First-principles data

Within HSE06, a neutral Mn_Co center (next to 2 Co, 4 Mn and 6 Ni) in orthorhombic intermetallic Mn3Co4Ni5 in Amm2 (24-atom cell, from the pure elements) (remark: doubtful: it includes the strain energy of another functional's geometry) is found to have a defect formation enthalpy ΔH_f of 1.5 eV.
A neutral P vacancy (site 4 of 4) in GaAl7P4As4 in P1 (32-atom cell, from the pure elements) was studied in HSE06 (remark: doubtful: it includes the strain energy of another functional's geometry), where its defect formation enthalpy ΔH_f equals 4.1 eV.
Within r2SCAN, a neutral Vac_C center (next to 2 Mo, 3 Ti and 1 W) in monoclinic WTi3Mo2C6 (tungsten titanium molybdenum carbide) in C2/m (36-atom cell, from the pure elements) is found to have a defect formation enthalpy ΔH_f of 0.0 eV.
A neutral Ni_Cu center in tetragonal intermetallic Ni3CuAl2 in P4/mmm (24-atom cell, from the pure elements) was studied in BLYP (remark: doubtful: it includes the strain energy of another functional's geometry), where its defect formation enthalpy ΔH_f equals 0.0 eV.
A neutral S-on-Se antisite (site 3 of 4) in Sn2PtS2Se4 in P3m1 (63-atom cell, from the pure elements) was studied in PET-OMat-S (machine-learned potential) (remark: doubtful: it includes the strain energy of another functional's geometry), where its defect formation enthalpy ΔH_f equals 0.0 eV.
A neutral Li_i center in monoclinic ordered GeS0.5Te0.5 in Cc (32-atom cell, from the pure elements) was studied in r2SCAN (remark: doubtful: it includes the strain energy of another functional's geometry), where its defect formation enthalpy ΔH_f equals -0.1 eV.
A neutral Sc vacancy in ScRhAu2 in P4/mmm (32-atom cell, from the pure elements) was studied in r²SCAN-L (remark: doubtful: it includes the strain energy of another functional's geometry), where its defect formation enthalpy ΔH_f equals 3.3 eV.
Within r²SCAN+rVV10, a neutral Bi_i center in trigonal Ba3Rh2BiO9 (barium rhodium bismuth oxide) in P-3m1 (30-atom cell, from the pure elements) is found to have a defect formation enthalpy ΔH_f of 3.5 eV.
A neutral Nb_Pd center in cubic intermetallic NbFe4Pd in F-43m (24-atom cell, from the pure elements) was studied in HSE06 (remark: doubtful: it includes the strain energy of another functional's geometry), where its defect formation enthalpy ΔH_f equals 1.2 eV.
Within BEEF-vdW, a neutral Vac_Se center (site 1 of 3) in trigonal Pt3S2Se3Te in P3m1 (36-atom cell, from the pure elements) (remark: doubtful: it includes the strain energy of another functional's geometry) is found to have a defect formation enthalpy ΔH_f of 0.8 eV.
A neutral Pd-on-Zr antisite (12-fold site) in Zr6PdTe2 in P31m (27-atom cell, from the pure elements) was studied in PBEsol, where its defect formation enthalpy ΔH_f equals 0.2 eV.
Within LDA, a neutral Cu vacancy (site 2 of 3) in Ca2Cu4ZnGe3 in P-4m2 (30-atom cell, from the pure elements) (remark: doubtful: it includes the strain energy of another functional's geometry) is found to have a defect formation enthalpy ΔH_f of 1.0 eV.
A neutral Vac_Pd center (next to 2 Ca, 8 Pd and 2 Y) in tetragonal intermetallic CaYPd6 in P4/mmm (32-atom cell, from the pure elements) was studied in HSE06 (remark: doubtful: it includes the strain energy of another functional's geometry), where its defect formation enthalpy ΔH_f equals 1.4 eV.
A neutral Va_Se center (next to 2 Cr and 1 V) in orthorhombic V2Cr2GaSe8 (vanadium chromium gallium selenide) in Imm2 (26-atom cell, from the pure elements) was studied in PET-OMat-S (machine-learned potential), where its defect formation enthalpy ΔH_f equals 2.4 eV.
Within r2SCAN, a neutral Vac_Pt center in tetragonal intermetallic Pt2PdAu9 in P4/mmm (24-atom cell, from the pure elements) is found to have a defect formation enthalpy ΔH_f of 0.2 eV.
Within LDA, a neutral Vac_Hg center (next to 1 Se and 3 Te) in triclinic Hg2Se2Te5Zn5 in P1 (28-atom cell, from the pure elements) (remark: doubtful: it includes the strain energy of another functional's geometry) is found to have a defect formation enthalpy ΔH_f of 1.7 eV.
Within HSE06, a neutral Vac_Cd center (site 2 of 2) in tetragonal Cd3SnTe4 (cadmium tin telluride) in I-42m (32-atom cell, from the pure elements) (remark: doubtful: it includes the strain energy of another functional's geometry) is found to have a defect formation enthalpy ΔH_f of 1.4 eV.
Within r2SCAN, a neutral Vac_Ni center (site 2 of 2) in rhombohedral LiNiF3 (lithium nickel fluoride) in R-3 (40-atom cell, from the pure elements) is found to have a defect formation enthalpy ΔH_f of 5.0 eV.
A neutral Pd_Te center in orthorhombic Cs2PdSeTe in Imm2 (35-atom cell, from the pure elements) was studied in optB88-vdW (remark: doubtful: it includes the strain energy of another functional's geometry), where its defect formation enthalpy ΔH_f equals 2.1 eV.
Within rVV10, a neutral Se_i center in monoclinic Se7Ta2TeW2 in Pm (24-atom cell, from the pure elements) is found to have a defect formation enthalpy ΔH_f of 2.3 eV.
A neutral Vac_Au center (5-fold site) in tetragonal intermetallic Y2Au3AgGa4 in P-4m2 (30-atom cell, from the pure elements) was studied in PBEsol, where its defect formation enthalpy ΔH_f equals 1.5 eV.
A neutral Vac_Cu center (next to 4 Cu, 2 Ge and 6 Zn) in monoclinic Cu6Zn5Ge (copper zinc germanide) in P2/m (24-atom cell, from the pure elements) was studied in LDA (remark: doubtful: it includes the strain energy of another functional's geometry), where its defect formation enthalpy ΔH_f equals 0.6 eV.
Within LDA, a neutral Vac_Na center in cubic NaTi2O4 (sodium titanium oxide) in Fd-3m (28-atom cell, from the pure elements) (remark: doubtful: it includes the strain energy of another functional's geometry) is found to have a defect formation enthalpy ΔH_f of 2.3 eV.
Within SCAN+rVV10, a neutral Vac_Sn center in tetragonal intermetallic Pt9InSn2 in P4/mmm (24-atom cell, from the pure elements) (remark: doubtful: it includes the strain energy of another functional's geometry) is found to have a defect formation enthalpy ΔH_f of 2.9 eV.
Within MACE-MPA-0 (machine-learned potential), a neutral Vac_Mo center in tetragonal intermetallic MoIrCo3Ni3 in P-4m2 (32-atom cell, from the pure elements) is found to have a defect formation enthalpy ΔH_f of 1.8 eV.
Within rev-vdW-DF2, a neutral Ti_i center in monoclinic intermetallic Ti3Bi in C2 (32-atom cell, Ti-rich) (remark: doubtful: it includes the strain energy of another functional's geometry) is found to have a defect formation enthalpy ΔH_f of 1.3 eV.
A neutral Vac_Zn center (site 3 of 8) in trigonal ordered ZnSe0.125Te0.875 in P3m1 (48-atom cell, from the pure elements) was studied in N12 (remark: doubtful: it includes the strain energy of another functional's geometry), where its defect formation enthalpy ΔH_f equals 2.5 eV.
Within r2SCAN, a neutral Vac_In center in orthorhombic intermetallic LaInAl in Pnma (24-atom cell, from the pure elements) is found to have a defect formation enthalpy ΔH_f of 2.0 eV.
Within PET-OMat-S (machine-learned potential), a neutral Ti_Ta center (site 1 of 2) in tetragonal intermetallic Ti3Ta2Ru4Co in P4mm (40-atom cell, from the pure elements) is found to have a defect formation enthalpy ΔH_f of -0.9 eV.
A neutral Vac_Sb center (site 3 of 3) in tetragonal La2MnRh3Sb4 (lanthanum manganese rhodium antimonide) in P-4m2 (30-atom cell, from the pure elements) was studied in rev-vdW-DF2 (remark: doubtful: it includes the strain energy of another functional's geometry), where its defect formation enthalpy ΔH_f equals 2.4 eV.
A neutral Fe vacancy in Sr3FeN3 in P63/m (28-atom cell, from the pure elements) was studied in PBEsol, where its defect formation enthalpy ΔH_f equals 4.5 eV.
Within MS-B86bl, a neutral N vacancy (site 1 of 4) in Al3N2As in P3m1 (48-atom cell, from the pure elements) (remark: doubtful: it includes the strain energy of another functional's geometry) is found to have a defect formation enthalpy ΔH_f of 2.8 eV.